First-principles data

Compound & Symmetry & Case & Method & Result \\
\hline
ZnBa$_{2}$Br$_{6}$ & No. 225 & - & r2SCAN & D$_{calc}$ 5.03 g/cm^3; energy above the convex hull of competing phases 107 meV per atom; cohesive energy of the solid 3.45 eV/atom \\
LiN3 & C2/m & gap: G0W0 & the Bethe-Salpeter equation (on r²SCAN's bands) & BSE binding energy of the lowest singlet exciton 3.110 eV; energy of the first bright exciton relative to the lowest singlet exciton 2208 meV; energy of the first non-dark singlet exciton relative to the lowest singlet 450 meV; total oscillator strength of the first bright excitonic transition 0.54 per nm³; polarization-maximized oscillator strength of the lowest bright excitonic transition 1.6 per nm³; singlet–triplet exchange splitting of the lowest exciton 994.0 meV \\
PCl$_{9}$Te & No. 85 & - & r²SCAN+D4 & net magnetic moment μ 0.0 μ_B/atom \\
Zn$_{2}$Na$_{2}$Rb$_{4}$O$_{5}$ & No. 12 & - & r²SCAN+rVV10 & volume per atom 19 Å^3/atom \\
RuScLiGe & No. 216 & - & r2SCAN & D$_{calc}$ 6.30 g/cm^3; energy above the convex hull of competing phases 181 meV per atom; cohesive energy of the solid 4.42 eV/atom; density of states at the Fermi energy 0.71 per eV per atom \\
TlAg$_{2}$Ra & No. 51 & - & anisotropic Eliashberg theory in PBEsol & superconducting transition temperature from anisotropic Eliashberg theory 0.5 K \\
TiBeCa$_{3}$N$_{4}$ & No. 52 & gap: HSE06, wavelength: 589, thickness: 500 & PBEsol with independent particles and HSE06's gap, at long wavelengths & long-wavelength refractive index (IPA) 2.38; Δn(ω→0) in the IPA 0.103 \\
Li$_{2}$Si$_{3}$O$_{7}$ & No. 57 & - & r²SCAN+rVV10 & theoretical E$_{g}$ (direct) 5.98 eV \\
AlMg$_{2}$Si$_{3}$ & No. 123 & - & PBEsol & volume per atom 16 Å^3/atom \\
Li2SbAsTe4 & Cm & - & HSE06 & theoretical band gap 1.0 eV \\
LiGe$_{2}$O$_{6}$H$_{3}$ & No. 8 & - & r²SCAN+rVV10 & phonon frequency with the largest IR intensity 2449 cm-1; integrated intensity of the strongest infrared band 7574 km/mol per formula unit; total integrated infrared absorption intensity per unit volume 210.75 km/mol per Å³; fraction of the total IR intensity in the strongest line 36 %; maximum zone-center phonon frequency without the nonanalytic correction 2549 cm-1 \\
anti-Ruddlesden–Popper Ba$_{4}$As$_{2}$O & No. 139 & - & r²SCAN+rVV10 & ΔE$_{f}$ -1.8 eV/atom \\